SrPaF6 (space group Fm-3m) / r2SCAN shifted to the HSE06 gap / photon energy hν at the 10 per micron onset of direct absorption 5.35 eV / absorption coefficient at 589 nm from direct transitions 0.00 per μm / photovoltaic efficiency limit of a 0.5 μm film from direct optical transitions 0.0 %
triclinic CH$_{6}$Br$_{3}$CaP (space group P1) / r2SCAN+rVV10 / volume 18.1 Å^3/atom
tetragonal Ti$_{5}$Ir$_{4}$Ga (space group P4/mmm) / r2SCAN meta-GGA / Im ε$_{inter}$ at ħω = 3 eV 19 / Im ε$_{inter}$ at ħω = 5 eV 13
orthorhombic Ti$_{3}$Ga$_{5}$ (space group Cmcm) / r2SCAN meta-GGA / R(450 nm) 46 % / R(550 nm) 49 % / R(633 nm) 50 % / R(650 nm) 51 %
RbFe2PdCl8 (space group C2/m) / r2SCAN+U+rVV10 / formation energy per atom -1.12 eV/atom
orthorhombic HfTi$_{6}$Bi (space group Amm2) / r2SCAN meta-GGA / abs(C$_{Q}$) for Bi 95.8 MHz / Bi NQR frequency ν$_{NQR}$ (highest line) 15.9 MHz
tetragonal PrFeSi (space group P4/nmm) / r2SCAN meta-GGA / DOS at the Fermi level 0.68 per eV per atom
orthorhombic CsBa$_{2}$BiO$_{5}$ (space group Immm) / r2SCAN meta-GGA / ΔE(VB1–VB2) 0.03 eV